DFT results

DFT (PBEsol) gives CoPt3 (space group #12) (90° spin spiral) an avg. NN distance r_NN of 2.613 Å.
r2SCAN meta-GGA gives Zr2Ta3Cr (space group #166) (+2.4% strain along [1-100], no Poisson relaxation) an avg. NN distance r_NN of 2.762 Å, a smallest first-neighbour distance of tantalum of 2.621 Å and a longest Ta–X distance (X = first-shell neighbor) of 3.266 Å.
r2SCAN meta-GGA predicts that iridium oxide (IrO2) (space group #136) ([100]–[001] shear strain: +1.12%) has an avg. NN distance r_NN of 1.958 Å, a smallest first-neighbour distance of iridium of 1.958 Å and a longest Ir–X distance (X = first-shell neighbor) of 1.996 Å.
r2SCAN+D3(BJ) predicts that MnNbS4 (space group #10) (constrained to the NbWS4 lattice) has an avg. NN distance r_NN of 2.363 Å and a mean bond length between the Mn site and its 6 nearest neighbours of 2.350 Å.